Computed values

When a surface Ti atom (bonded to 5 O, and to Cl of the adsorbate; 1.0 Å below the adsorbate-free surface's top heavy atom) beside reacted SiMe3Cl (split into C3H9Si (on O) and Cl (on Ti)) on pristine rutile TiO2(110) (θ = 0.87 nm⁻²) is calculated with PBEsol ΔSCF on r2SCAN+rVV10 geometries (remark: its lab check passed, but had no case like this; its calibration, in a metal, may not carry over; other products may be lower; less sure, as electrons probably drifted into a level that the hole pulls down; less sure for a transition metal in a compound), the Ti 2p3/2 BE (vs. E_vac of the adsorbate-free surface, one-point calibration to experiment) is 463.49 eV.